First-principles data

Ge3C (R-3m) | GFN1-xTB (tight binding) (remark: without LO-TO splitting) | top optical phonon: 545 cm⁻¹
Lu2NS (P6_3/mmc) | PBEsol | volume: 15.8 Å³ per atom